DFT results

With PBE+D3(BJ), we obtain for In₄Sb₄SeSTe₁₀ (space group P1) an energy of mixing from In2Sb2SeTe5 and In2Sb2STe5 in the Cm structure of 0.218 meV/atom.